{"formula": "a-Sb0.25Se0.44S0.31", "xc": "r2SCAN+rVV10", "remark": "a learned potential made the glass; its conductivities tend to be high", "minimum thermal conductivity κ_min at room temperature from the Cahill model [W/mK]": 0.28, "high-temperature amorphous limit of thermal conductivity (Cahill–Pohl) [W/mK]": 0.28, "P-wave velocity V_P [km/s]": 2.32, "v_T [km/s]": 1.24}
{"formula": "amorphous H50Si50 at 2.073 g/cm³", "xc": "r2SCAN+rVV10", "remark": "a learned potential made the glass; this method failed its lab check; its conductivities tend to be low", "Allen–Feldman κ at 100 K [W/mK]": 0.347, "Allen–Feldman κ at 150 K [W/mK]": 0.439, "Allen–Feldman κ at 200 K [W/mK]": 0.504, "Allen–Feldman κ at 250 K [W/mK]": 0.551, "Allen–Feldman κ at 400 K [W/mK]": 0.630, "Allen–Feldman κ at 500 K [W/mK]": 0.655}
{"formula": "amorphous Si65Al25B10 oxynitride with 50% N", "xc": "r2SCAN with HSE06's shift", "remark": "a learned potential made the glass", "calculated Tauc gap energy E_T [eV]": 5.026, "n (λ = 633 nm)": 1.800}
{"formula": "a-O0.6In0.4", "case": "indium-site iron", "xc": "hybrid DFT (HSE06)", "remark": "this method missed its lab check; a learned potential made the glass", "standard deviation over sites of the vertical charge transition level above the VBM, charge +1 to 0 [eV]": 0.30, "standard deviation over sites of the vertical charge transition level above the VBM, charge -1 to 0 [eV]": 0.46}